DFT results

Task: estimate the r²SCAN+rVV10 result for the reaction Ge-O-H* + GaMe3 → Ge-O-GaMe2* + CH4 (next cycle's ligand exchange; following O-H* + GeCl4 → O-GeCl3* + HCl and then O-GeCl3* + H2O → O-GeCl2(OH)* + HCl and then O-GeCl2(OH)* + H2O → O-GeCl(OH)2* + HCl and then O-GeCl(OH)2* + H2O → O-Ge(OH)3* + HCl; the grafted Ge is bonded to one O of the surface) on α-cristobalite SiO2(101) with 4.9 single silanols per nm² (1.63 nm² cell).
Answer: vacuum-referenced highest occupied level of the reacted slab once any volatile product has desorbed -7.08 eV, vacuum-aligned lowest empty level of the slab after reaction and purge of any gaseous product -1.59 eV and outward dipole moment change Δμ per cell after the reaction step, relative to the surface before it, excluding any gas-phase product 0.11 e Å